Computed values

Within DFT (PBE), Li2Ag3F6 (space group C2/m) is found to have a mean distance between the Ag site and its first-shell neighbors of 2.238 Å.